With r2SCAN meta-GGA, we obtain for non-crystalline Si<sub>24.9</sub>Al<sub>7.4</sub>Y<sub>2.8</sub>O<sub>65</sub> (remark: a learned potential made the glass) a ΔE<sub>form</sub> of -3.002 eV atom⁻¹.

With r2SCAN meta-GGA, we obtain for amorphous Mg50Si50 oxynitride with 36% N (remark: a learned potential made the glass) a ΔE<sub>form</sub> of -2.225 eV atom⁻¹.